amorphous InGaZnO4 with 6.9 OH per nm², etch step HF(g) → F (on 1 In) + H (on 1 O) (HF splitting its H-F bond, starting over In and O), 1.16 nm² cell by r²SCAN+rVV10 (remark: not checked against measurements; one patch of a glass that a learned potential made; the surface is metastable, as it has a lower form) -> E_ads before reaction (negative = bound) -0.68 eV, reaction energy referenced to the separated reactants -0.89 eV
isolated Cr⁰–Mo⁰ atom pair, lowest state found, a positive value means Mo is the positive end of the dipole by scalar-relativistic r²SCAN -> μ at 2 Å separation -0.14 D
bond-switch-generated a-SiO2 of normal density, one He atom, at the bottleneck of one simulation cell, within a ring of 8 Si and 8 O, centered 2.12 Å from the nearest atom of the unperturbed glass, shortest contact He···O 2.34 Å by PBE0-D3(BJ) on r²SCAN+rVV10 geometries (remark: the same calculation in r2SCAN+rVV10 missed its lab check on average over such films; the glass is a bond-switching model) -> permeation energy barrier ΔE_perm (top of the easiest pathway through the glass, with the free gas as zero) 0.20 eV, diffusion barrier (highest point on the lowest-barrier path through the glass, relative to the lowest-energy site) 0.25 eV
CHCHCHCHC* on W(110) by r²SCAN+rVV10//rev-vdW-DF2 (remark: the same calculation in rev-vdW-DF2 missed its lab check) -> energy of formation from CH4(g) and H2(g) 3.24 eV
a 2-atom Pt cluster on bare α-Al2O3(0001), lowest form found, unreacted with the surface by r²SCAN+rVV10 (remark: this method missed its lab check; the flat form isn't level) -> average adatom–adatom binding energy per atom of the cluster, isolated-adatom reference (positive = attractive) 0.99 eV, binding energy of one atom to the rest of the adsorbed cluster, relative to an isolated adatom (positive if bound) 1.97 eV, energy per metal atom referenced to the bulk phase of the metal 2.68 eV, per-atom atomization energy of the supported cluster, to free atoms and the bare surface 3.43 eV
CCHCCHC* fragmentation step giving CCHC* + CHC* on an Ru(0001) slab by optB88-vdW//rev-vdW-DF2 (remark: not checked against measurements) -> reaction energy E_rxn, non-interacting separate adsorbates 0.18 eV
hydroxyl-terminated monoclinic HfO2(-111) with 2.3 terminal and 2.3 bridged OH per nm², band of the bend of OH bonded to two Hf (mixed with the Hf-O stretch of OH bonded to two Hf; the 2nd highest in wavenumber of 3 such; one mode per cell) at the reacting site before the step O-HfCl3* + H2O → O-HfCl2(OH)* + HCl (earlier: HfCl4 binds at O-H and loses Cl as HCl), simulation cell of 1.3 nm² by DFT-PBEsol (remark: not checked against measurements; less sure, as it couples to atoms that were held) -> integrated IR absorption intensity per cell, polarised along the surface normal 0.4 km/mol
(0001) surface of wurtzite CoO bearing 5.7 bridging OH groups per square nanometre, representing cobalt native oxide, reaction [C4H9S]* + MoCl5 → Cl* + [C4H9S]MoCl4 at a full inhibitor layer of butanethiol (bound by BuSH + OH* → C4H9S* + H2O; 5.7 per nm²), less one molecule per cell,, 1.40 nm² periodic slab, gas held at 10 Pa by transition-state theory on optB88-vdW//r²SCAN+rVV10 (remark: not checked against measurements; from a constrained structure, not a true saddle; in the adsorbed product the ligand only bridges to the surface; its electronic state is in doubt; other bonds change too; the adsorbed precursor is ionized, so this holds only at about one per cell; the top may be a constrained point on the way into the layer; this method nearly closes the oxide's gap; with estimated vibrations) -> log10 of the site-normalized net reaction rate in s⁻¹ at 250 °C, with competing channels neglected -3.6, log10 of the site-normalized net reaction rate in s⁻¹ at 400 °C, with competing channels neglected -2.9, log10 of the site-normalized net reaction rate in s⁻¹ at 550 °C, with competing channels neglected -2.4